DFT results

* LiAuP2 [C2/m]: DFT (PBEsol) formation energy per atom -0.33 eV/atom
* Cs2InBiI6(10-10) surface [R-3], 5.1 Å film: BEEF-vdW (remark: doubtful: it includes the strain energy of another functional's geometry) surface energy 0.16 J/m²
* TaNi5 [C2/m]: EAM (force field) volume 11.6 Å3/atom
* ordered Mg0.25Cd0.625Hg0.125S [Fmm2]: PET-MAD-S 1.6 (machine-learned potential) G_VRH 15.95 GPa, E_VRH 43.91 GPa, maximum phonon frequency at Γ (simulation cell) 353.9 cm-1, mixing enthalpy with respect to P-4m2 MgCd3S4 and P-4m2 MgHg3S4 1.099 meV/atom, Voigt-Reuss-Hill Poisson ratio ν_VRH 0.376, polycrystalline longitudinal sound velocity 4.239 km/s
* TiMo2TaS8 [P-6m2], Fe substitutional on Mo, 1 in 6: rVV10 DOS near EF (about ±0.4 eV) 0.442 states/eV per atom, spin polarization P close to the Fermi level 17.48 %, maximum local spin moment 1.188 Bohr magnetons
* TaRhNiCu [I-4m2], Ru substituting for Rh, 12.5% Ru: r2SCAN meta-GGA DOS near EF (about ±0.4 eV) 0.451 states/eV per atom
* Sc2CrC2(001) surface [C2/m], 11.0 Å film: HSE06 hybrid DFT (remark: doubtful: it includes the strain energy of another functional's geometry) surface energy 2.16 J/m²
* α-WP2, Si substitutional on P (8-fold site), 1 in 24: r2SCAN meta-GGA DOS near EF (about ±0.4 eV) 0.308 states/eV per atom
* FeCoNi, (001)-cut slab, about 11 Å thick (on the ordered crystal's own axes): HSE06 hybrid DFT net magnetization 1.91 Bohr magnetons per atom
* RbCl2 [I4/mmm]: r2SCAN meta-GGA a-axis lattice constant 4.525 Å, c lattice constant 20.68 Å
* MgZnGa [C2/m]: HSE06 hybrid DFT DOS near EF (about ±0.2 eV) 0.250 states/eV per atom
* ordered Hg0.375Zn0.625S0.5Te0.5 [Pm], Sb substitutional on Te (site 4 of 4), 1 in 8: HSE06 hybrid DFT energy of substitution 1.74 eV
* K2CaBr4, (100) film, about 12 Å thick (on the ordered crystal's own axes): HISS+SOC IP 7.19 eV
* ScCuB(100) surface [Cmcm], 6.8 Å film: HSE06 hybrid DFT (remark: doubtful: it includes the strain energy of another functional's geometry) surface energy 2.29 J/m²
* AgInSe2(11-20) surface [P3m1], 6.4 Å film: r2SCAN meta-GGA EA 4.50 eV
* BaCaAsF, (101)-cut slab, about 8 Å thick (on the ordered crystal's own axes): DFT (PBEsol) EA 2.04 eV